Calculated properties

At the r²SCAN+rVV10 level, a shorted capacitor of tetragonal (P4mm) PbTiO3 (001) on SrO-ended SrRuO3(001) and under Pt(001) (17 cation planes thick, ending in TiO2, cubic perovskite SrRuO3 and fcc Pt strained to fit the film, abrupt single-domain model, polarized away from the top interface, at the interface that the polarization points toward) (remark: not checked against measurements) shows a Ti(film)–O(electrode) contacts per unit interface area of 6.6 per nm², a closest Ti(film)···O(electrode) contact of 1.80 Å, a mean contact distance between the film's titanium and the electrode's oxygen atoms of 1.80 Å, an O(film)–Sr(electrode) contacts per unit interface area of 26.6 per nm², a closest O(film)···Sr(electrode) contact of 2.98 Å and a mean contact distance between the film's oxygen and the electrode's strontium atoms of 2.98 Å.
According to DD-RSH-CAM, cerium on the zirconium site in ZrO₂ (zirconium(IV) oxide) (P4₂/nmc) (remark: a further charge may be stable; not checked against measurements) has a maximum stable charge state, q_max of 0.00 e.
According to r2SCAN, vanadium on the germanium site in argutite (germanium(IV) oxide) has a number of unpaired spins in charge state +1 of 0.0, a number of unpaired spins in charge state 0 of 1, a number of unpaired spins in charge state -1 of 2, a local magnetic moment on the V atom in charge state 0, within its PAW sphere of 1.00 μB and a local magnetic moment on the V atom in charge state -1, within its PAW sphere of 1.80 μB.
According to transition-state theory on rev-vdW-DF2//r²SCAN+rVV10, the reaction O-H* + WF6 → O-WF5* + HF (first ligand exchange) on α-quartz SiO2(0001) with 9.7 geminal silanols per nm² (1.44 nm² cell) (remark: r2SCAN+rVV10 missed its lab check on barriers; a lower path may exist) has a log10(r/s⁻¹) per free site from the gas at 1 Torr and 100 °C of -8.9, a log10(r/s⁻¹) per free site from the gas at 1 Torr and 200 °C of -6.9, a log10(r/s⁻¹) per free site from the gas at 1 Torr and 300 °C of -5.6, a log10(r/s⁻¹) per free site from the gas at 1 Torr and 400 °C of -4.7, a lg(k/s⁻¹) for passage over the barrier from the adsorbed state at 100 °C of -0.7 and a lg(k/s⁻¹) for passage over the barrier from the adsorbed state at 200 °C of 1.7.
According to HSE06, silver on the silicon site in beta-trisilicon tetranitride (charge +1, spin 2, about Cs symmetry, nucleus: N with 2 Si at 1.76 Å and 1 Ag at 2.03 Å, with the most spin) (remark: the ground state is unsure) has a ¹⁴N principal hyperfine coupling constant (smallest in magnitude) of 2.76 MHz, an intermediate-magnitude principal value of the ¹⁴N hyperfine tensor of 12.8 MHz, a largest-magnitude principal value of the ¹⁴N hyperfine tensor of 29.1 MHz and a core-polarization correction to the ¹⁴N Fermi-contact hyperfine coupling of -12.0 MHz.
According to rev-vdW-DF2, the band of the antisymmetric deformation of CH3 bonded to C (mixed with the scissor of CH2 bonded to C and N; antisymmetric deformation of CH3 bonded to N; 8 modes per cell) at the reacting site after the step Si-H* + Hf(NEtMe)4 → Si-Hf(NEtMe)3* + HNEtMe on H-terminated Si₀.₅Ge₀.₅(100)-(2×1) (one H per dimer atom) (1.2 nm² cell) (remark: one random arrangement of the alloy; the product may have lower forms) has a harmonic vibrational frequency (intensity-weighted average) of 1434 cm⁻¹.
According to HSE06, a defect pair of tin on the hafnium site and hydrogen in an interstitial position in monoclinic hafnium(IV) oxide (P2₁/c) (net spin 0 μB at charge -1 and 1 μB at charge -2, in a metastable form at charge -1) (remark: one charge is never the lowest (negative U); the pair isn't bound at some charges; from an extrapolated curve; such barriers missed their lab check, and real ones can be far lower) has a classical activation energy for electron capture at charge -1, from the CC diagram of 0.03 eV and an electron capture barrier from Marcus theory (initial charge state -1) of 0.04 eV.
According to harmonic transition-state theory on r²SCAN+rVV10//rev-vdW-DF2, Me-amd ligand loss from AlH₂(Me-amd)* to give AlH₂* and Me-amd* on the (0001) surface of cobalt (Me-amd: N,N'-dimethylacetamidinate) (remark: the same calculation in rev-vdW-DF2 missed its lab check on barriers; its magnetic state may differ from rev-vdW-DF2's; only an estimate, as no saddle converged; a reactant or product has no intact minimum; further bonds break past the saddle) has a 200 °C forward rate constant, log10(k/s⁻¹) of -1.5, a 300 °C forward rate constant, log10(k/s⁻¹) of 1.1, a 400 °C forward rate constant, log10(k/s⁻¹) of 2.9 and a log10 of the reaction probability per gas-surface collision at 300 °C of 0.0.
At the PBEsol ΔSCF on r²SCAN+rVV10 geometries level, an I atom (in HfI3; bonded to Hf, and to Si of the surface; one of 2 alike) of reacted HfI4 (split into HfI3 (on Co and Si) and I (on Co and Si)) on pristine CoSi₂(111) terminated by a complete Si–Co–Si triple layer (coverage 0.91 per nm²) (remark: its lab check passed, but had no case like this; other products may be lower) shows a BE(I 3d5/2) relative to the Fermi edge with single-line experimental calibration of 619.32 eV.
According to rev-vdW-DF2//r²SCAN+rVV10, the etch step *RuI + *I → RuI2(g) (the Ru is an adatom, and takes I from the terrace) on Ru(0001) with 1.0 I per nm² on its terrace (1.01 nm² cell) (remark: not checked against measurements; its electronic state is in doubt; the open-shell product is less sure) has a product desorption energy of 6.24 eV.
According to ωB97M-V/SMD//B3LYP-D4, the aqueous cleavage of the Si-O bond of Si(OH)2-O in the ring Si(OH)2O(SiH2O) (a cluster model of strained SiO2) by HF with HCl (3 further explicit waters, etchant at 1 mol/L, its parts already together, associative path) (remark: this method missed its lab check; a structure keeps a stray imaginary mode) has an E_elec rel. to isolated reactants (INT, adduct) of -84.3 kJ/mol.
At the HSE06 on r²SCAN geometries level, an In atom (bonded to 6 O; 2.73 Å from the defect) at interstitial H (charge -1; as a hydroxyl; nearest metals In at 2.5 Å, Ga at 2.6 Å, In at 2.6 Å, In at 2.7 Å and In at 3.3 Å) in amorphous indium-gallium oxide (2:1 In:Ga) (remark: such values missed their lab check, which had only other elements; a learned potential made the glass; metals trap two of the electrons, and in HSE06 such forms are almost never as stable as charge +1) shows a ¹¹⁵In nuclear quadrupole coupling constant (C_Q) of -297 MHz.
At the optB86b-vdW on r²SCAN geometries level, sodium on the aluminum site in NbAl₃ (niobium trialuminide) (I4/mmm) (the lowest of the inequivalent sites, rich limits set by the pure elements or spontaneous vacancies, ignoring other compounds) (remark: not checked against measurements) shows a Na impurity formation energy in the Nb-rich limit, referenced to bulk Na of 1.88 eV and a Na impurity formation energy in the Al-rich limit, referenced to bulk Na of 2.44 eV.
According to r²SCAN on HSE06 geometries, a defect pair of nitrogen on the oxygen site and a lanthanum monovacancy in hexagonal lanthanum sesquioxide (P3̄m1) (charge -3, spin 1/2, on the O site with 6 La at a mean 2.73 Å, about C1 symmetry, nucleus: La with 6 O at 2.38 to 2.75 Å and 1 N at 2.74 Å, 2.74 Å from the atom with the most spin, mean of 2 alike) (remark: the isotropic part lacks core polarization) has an isotropic part of the ¹³⁹La hyperfine tensor of -17.1 MHz and a b(¹³⁹La) (A∥ = a_iso + 2b) of 1.82 MHz.
At the ωB97M-V/SMD//B3LYP-D4 level, aqueous OH⁻ etching of the Si–Si bond in Si(NH₂)₃-SiH₃, a cluster model of Si-rich nitride (3 further explicit waters, etchant at 1 mol/L, associative path) (remark: this method missed its lab check) shows a Gibbs free energy of association of the separated reactants into the reactant complex at 25 °C of 32.5 kJ/mol, a ΔG‡(TS1) vs. separated reactants (Si–O formation, 25 °C) of 57.8 kJ/mol, a Gibbs energy change from the separated reactants to the first intermediate (adduct) at 25 °C of 23.4 kJ/mol, a Gibbs free energy of TS2 (Si–Si bond cleavage) relative to the separated reactants at 25 °C of 29.5 kJ/mol, a ΔG(separated reactants → Int2) at 25 °C, with the bond cleaved and a new substituent on the central atom of -20.2 kJ/mol and a G(TS3, H transfer) − G(isolated reactants) at 25 °C of -8.8 kJ/mol.
At the level of a mean-field microkinetic model on optB88-vdW//rev-vdW-DF2 (worse than guessing on published processes), W growth on W(110) by thermal ALD, half-cycle A: WBr₅, half-cycle B: SiH₄ (doses: 10 Pa for 2 s then 100 Pa for 10 s, with 5 s purges) (remark: this model missed its lab check) shows an upper bound of the ALD temperature window, 50–400 °C scan of 400 °C.